DFT results

* LaYPt2 (Amm2): PBEsol average volume per atom 22.9 A^3/atom
* Ti5VGa6 (Immm), (001) surface, 11.7 Å film: HSE06 calculated band gap Eg 0.00 eV
* CrCoP (Pnma), (0 1 0) face, 5.2 Å thick: r²SCAN net spin moment 1.08 Bohr magnetons per atom
* AgBC4PN3 (R3m): MVS (remark: doubtful) average electron effective mass 3.51 m_e
* LiLuTe2 (R-3m): mBEEF mh* (harmonic average over directions) 0.395 m_e
* zincblende indium antimonide, Gd incorporated on the In sublattice, with 25% gadolinium: PBEsol a 6.642 Å, mean dopant-site bond length (CN = 4) 2.975 Å, relative change in mean atomic volume 5.705 %
* NbCu2Zn3 (P4/mmm): HSE06 electronic DOS in a window of about ±0.4 eV centered on the Fermi energy 0.294 states/eV per atom
* NaLuO2 (R-3m), (10-10) surface, 9.5 Å film: PBEsol calculated direct gap Eg,dir 0.367 eV
* MnNi5 (P-62m), (10-10) face, 3.7 Å thick: MEAM (force field) surface energy per unit area 1.84 J/m2
* K2MgGeS4 (C2): rMS-RPBEl (remark: doubtful) mh* (harmonic average over directions) 1.973 m_e
* Sc5IrNi4 (P4/mmm), (110) surface, 8.8 Å film: r²SCAN electronic DOS in a window of about ±0.2 eV centered on the Fermi energy 0.530 states/eV per atom
* LaY3O6 (R3): HSE06 a 5.875 Å, c-axis lattice parameter 15.18 Å
* NbSiC2 (Pmn2_1), neutral C monovacancy (next to 3 Nb and 1 Si), 32-atom simulation cell: PBEsol electronic DOS in a window of about ±0.4 eV centered on the Fermi energy 0.444 states/eV per atom
* Zr2AuB2 (Cmmm), (1 1 0) face, 9.1 Å thick: r²SCAN surface energy per unit area 2.58 J/m2
* magnesium selenide (Pmmn), S incorporated on the Se sublattice (site 2 of 2), with 8.33% sulfur: r2SCAN0 calculated maximum gap around the Fermi energy 4.580 eV, calculated energy gap between occupied and unoccupied states 4.580 eV [observed: undoped MgSe (zinc blende, F-43m): band gap = 4.05 eV (300 K)]
* V5RuGe2 (P-4m2), Pd substituting for Ru, 1 in 4: HSE06 substitution energy E_sub 1.23 eV
* ZrPdAl5 (P4/mmm), Ni incorporated on the Al sublattice (11-fold site), 1-in-20 replacement: HSE06 substitution energy E_sub -0.64 eV
* NaScGe2O6 (C2/c), (001) surface, 5.3 Å film: PBEsol EA 3.84 eV
* Cd2Hg3S2Te3 (R3m): Stillinger-Weber (force field) incompressibility 48 GPa
* La5Pb3Se (P63/mcm), neutral C interstitial, 36-atom cell: rev-vdW-DF2 electronic DOS in a window of about ±0.4 eV centered on the Fermi energy 0.654 states/eV per atom
* Cs2TcBr6 (Fm-3m), (1 1 0) face, 7.4 Å thick: PBEsol WF 5.28 eV
* Sc4TeSe3Cl4 (Fmm2): SG4 average electron effective mass 1.68 m_e
* CaIr2RhAl4 (R-3m): PET-OMat-S (machine-learned potential) (remark: without LO-TO splitting) highest phonon wavenumber at q = 0 (without LO–TO splitting) 341 cm-1
* ZrIn2Al (I4/mmm): SCAN+rVV10 calculated band gap Eg 0.00 eV
* AuAg5Zn6 (Cmmm): PET-OMat-S (machine-learned potential) incompressibility 88 GPa
* Hf3W3C4Si2 (P3m1), neutral Hf vacancy (site 3 of 3), 48-atom cell: r2SCAN+SOC (remark: doubtful: the cells may differ in a second way, such as a distortion that only some of them made, so their differences needn't come from the stated change) electronic DOS in a window of about ±0.4 eV centered on the Fermi energy 0.377 states/eV per atom
* Cu2ZnCl4 (I-42m), (1 0 1) face, 14.2 Å thick: r²SCAN ionization potential 5.73 eV
* RbScTl2I6 (R3), Mg incorporated on the Tl sublattice (site 1 of 2), 1-in-6 replacement: PBEsol net magnetic moment of the simulation cell (spin only) 1 μ_B, largest on-site spin moment 0.413 μ_B
* Sr2Au2Ge3 (P2_1/m), neutral Ge monovacancy (3-fold site), pure-element reservoirs, 28-atom supercell: r2SCAN+SOC (remark: doubtful: it includes the strain energy of another functional's geometry) E_form 0.84 eV
* YScCu2O2Se2 (P4mm), Ca incorporated on the Y sublattice, 1-in-4 replacement: HSE06 calculated maximum gap around the Fermi energy 2.076 eV, calculated energy gap between occupied and unoccupied states 0.000 eV
* Cr2InCl6 (P-31m), (11-20) face, 9.3 Å thick: HSE06 (remark: doubtful: the gap is so narrow that the bands may be crossed or inverted) calculated band gap Eg 0.09 eV
* Rh3Cu (R-3m), (11-20) surface, 4.0 Å film: r2SCAN+SOC electronic DOS in a window of about ±0.2 eV centered on the Fermi energy 1.654 states/eV per atom